Sr2CoRuO6 [P4/mbm], double counting: fixed, kelvin: 1200
functional: PBEsol+DMFT at 1200 K with a fixed double counting
magnetic-ion character at the poorer band edge in DMFT, set to 0 if gapless or if a wide band determines the gap: 0.00 %

VSbO₃ [Pnma], double counting: following, kelvin: 600
functional: r²SCAN+DMFT at 600 K
magnetic-ion character at the poorer band edge in DMFT, set to 0 if gapless or if a wide band determines the gap: 83 %

Co₂Zn [P2₁/m], double counting: fixed, kelvin: 600
functional: r²SCAN+DMFT at 600 K with a fixed double counting
magnetic-ion character at the poorer band edge in DMFT, set to 0 if gapless or if a wide band determines the gap: 0.00 %

BaTi₄O₆ [P4/mmm], double counting: following, kelvin: 600
functional: r²SCAN+DMFT at 600 K
magnetic-ion character at the poorer band edge in DMFT, set to 0 if gapless or if a wide band determines the gap: 0.00 %

Sr₂MnO₃I [P4/nmm], double counting: following, kelvin: 600
functional: r²SCAN+DMFT at 600 K
magnetic-ion character at the poorer band edge in DMFT, set to 0 if gapless or if a wide band determines the gap: 58 %

YFe₄P₂ [P4₂/mnm], double counting: fixed, kelvin: 300
functional: r²SCAN+DMFT at 300 K with a fixed double counting
magnetic-ion character at the poorer band edge in DMFT, set to 0 if gapless or if a wide band determines the gap: 0.00 %

orthorhombic MnNiSi, double counting: fixed, kelvin: 600
functional: r²SCAN+DMFT at 600 K with a fixed double counting
magnetic-ion character at the poorer band edge in DMFT, set to 0 if gapless or if a wide band determines the gap: 0.00 %

BaVO3 [Pm-3m], double counting: following, kelvin: 600
functional: r²SCAN+DMFT at 600 K
magnetic-ion character at the poorer band edge in DMFT, set to 0 if gapless or if a wide band determines the gap: 0.00 %

NbMn₂Co₄Sb₄ [P4/mmm], double counting: fixed, kelvin: 600
functional: r²SCAN+DMFT at 600 K with a fixed double counting
magnetic-ion character at the poorer band edge in DMFT, set to 0 if gapless or if a wide band determines the gap: 0.00 %

TiFeCo2 [P4/mmm], double counting: fixed, kelvin: 600
functional: r²SCAN+DMFT at 600 K with a fixed double counting
magnetic-ion character at the poorer band edge in DMFT, set to 0 if gapless or if a wide band determines the gap: 0.00 %

Fe5Ni6Ga [P-3m1], double counting: fixed, kelvin: 600
functional: r²SCAN+DMFT at 600 K with a fixed double counting
magnetic-ion character at the poorer band edge in DMFT, set to 0 if gapless or if a wide band determines the gap: 0.00 %

Mn₃Ir₂Sb₃ [Imm2], double counting: fixed, kelvin: 600
functional: r²SCAN+DMFT at 600 K with a fixed double counting
magnetic-ion character at the poorer band edge in DMFT, set to 0 if gapless or if a wide band determines the gap: 0.00 %